Computed values

HSE06@PBE predicts that ordered W$_{0.25}$Mo$_{0.75}$S$_{2}$ (P-6m2) (-1.5% [11-20] uniaxial strain) has a calculated E$_{gap}$ of 1.26 eV.